Computed values

Task: estimate the r²SCAN+rVV10 result for trimethylaluminium adsorbed on a full inhibitor layer of butanethiol (bound by BuSH → C4H9* + S* + ½ H2; 2.7 per nm²) on bare W(110) (1.48 nm² cell).
Answer: minimum Al(molecule)–S(inhibitor) distance 2.54 angstrom, vertical position of the precursor's Al atom relative to the topmost non-hydrogen atom of the unperturbed layer, positive above -0.2 angstrom and net Bader charge of the adsorbed molecule 0.00 e